Computed values

CaAgCoF6 (Cc) by r2SCAN+U -> density 4.59 g/cm³, energy above competing phases 22 meV/atom
Nb2VTe4 (P21/m) by r2SCAN+rVV10 -> density 6.84 g/cm³, energy above competing phases 44 meV/atom, cohesive energy 4.62 eV/atom, states at Fermi level 0.45 per eV per atom